Calculated properties

r2SCAN with HSE06 band edges gives the hydrogen interstitial in orthorhombic FeSe2 a ZPL for capture of a valence-band hole (initial charge state -1) of 0.81 eV, an E_rel (h⁺ capture at q = -1) of 0.11 eV, an average phonon energy ⟨ħω⟩ for hole trapping at a defect of charge -1 of 42 meV, a S (Huang–Rhys, lower bound) for h⁺ capture at q = -1 of 2.6, a classical energy barrier for hole capture by multiphonon emission at charge -1 of 1.13 eV and a PL peak position for radiative hole capture by the -1 charge state of 0.70 eV. r2SCAN+rVV10 with HSE06 band edges predicts that an iron-on-hafnium substitution in HfS2 (space group R-3m) has a ZPL of the conduction-band-to-defect transition (initial charge state +1) of 1.43 eV, a reorganisation energy λ for electron capture by a centre of charge +1 of 0.30 eV, a mean phonon energy Eph for capture of an electron by the +1 charge state of 27 meV, a lower bound on the Huang–Rhys factor S for electron capture in charge state +1 of 10.9, a classical ΔEb for nonradiative electron capture at charge +1 of 1.07 eV and a luminescence band maximum for radiative capture of an electron by the defect with charge +1 of 1.13 eV. r2SCAN with HSE06 band edges predicts that a silicon-on-boron substitution in Ba2Ca(BO3)2 (space group C2/m) has a ZPL for capture of a valence-band hole (initial charge state 0) of 3.59 eV, an E_rel (h⁺ capture at q = 0) of 1.71 eV, an average phonon energy ⟨ħω⟩ for hole trapping at a defect of charge 0 of 80 meV, a S (Huang–Rhys, lower bound) for h⁺ capture at q = 0 of 21.3, a classical energy barrier for hole capture by multiphonon emission at charge 0 of 0.52 eV and a PL peak position for radiative hole capture by the 0 charge state of 1.88 eV. r2SCAN with HSE06 band edges gives the hydrogen interstitial in Sr2ZnMoO6 (space group I4/m) (remark: further charges may be stable) a ZPL for capture of a valence-band hole (initial charge state 0) of 3.05 eV, an E_rel (h⁺ capture at q = 0) of 0.81 eV, an average phonon energy ⟨ħω⟩ for hole trapping at a defect of charge 0 of 74 meV, a S (Huang–Rhys, lower bound) for h⁺ capture at q = 0 of 11.0, a classical energy barrier for hole capture by multiphonon emission at charge 0 of 1.54 eV and a PL peak position for radiative hole capture by the 0 charge state of 2.24 eV. r2SCAN+rVV10 with HSE06 band edges gives a protactinium self-interstitial in RbPaS3 (space group Pm-3m) (remark: further charges may be stable) a ZPL for capture of a valence-band hole (initial charge state +2) of 1.19 eV, an E_rel (h⁺ capture at q = +2) of 0.25 eV, a PL peak position for radiative hole capture by the +2 charge state of 0.94 eV and an emission bandwidth at 300 K for hole capture by a center of charge +2 of 0.27 eV. r2SCAN+rVV10 with HSE06 band edges gives selenium on the indium site in In2Se2S (space group I41md) (remark: further charges may be stable) a ZPL of the conduction-band-to-defect transition (initial charge state 0) of 1.24 eV, a reorganisation energy λ for electron capture by a centre of charge 0 of 0.76 eV, a mean phonon energy Eph for capture of an electron by the 0 charge state of 19 meV, a lower bound on the Huang–Rhys factor S for electron capture in charge state 0 of 40.5, a classical ΔEb for nonradiative electron capture at charge 0 of 0.08 eV and a luminescence band maximum for radiative capture of an electron by the defect with charge 0 of 0.48 eV. r2SCAN+rVV10 with HSE06 band edges gives a gallium-on-germanium substitution in Ge4Se3S (space group P-1) (Wyckoff site 2i, x = 0.24, y = 0.87, z = 0.38) a ZPL of the conduction-band-to-defect transition (initial charge state 0) of 1.00 eV, a reorganisation energy λ for electron capture by a centre of charge 0 of 0.32 eV, a mean phonon energy Eph for capture of an electron by the 0 charge state of 22 meV, a lower bound on the Huang–Rhys factor S for electron capture in charge state 0 of 14.4, a classical ΔEb for nonradiative electron capture at charge 0 of 0.36 eV and a luminescence band maximum for radiative capture of an electron by the defect with charge 0 of 0.68 eV. r2SCAN with HSE06 band edges predicts that calcium on the hafnium site in Ca2Hf7O16 (space group R-3) (18f site at (0.0, 0.37, 0.89)) (remark: further charges may be stable) has a ZPL of the conduction-band-to-defect transition (initial charge state -1) of 4.58 eV, a reorganisation energy λ for electron capture by a centre of charge -1 of 1.34 eV, a mean phonon energy Eph for capture of an electron by the -1 charge state of 54 meV, a lower bound on the Huang–Rhys factor S for electron capture in charge state -1 of 24.7, a classical ΔEb for nonradiative electron capture at charge -1 of 1.96 eV and a luminescence band maximum for radiative capture of an electron by the defect with charge -1 of 3.24 eV.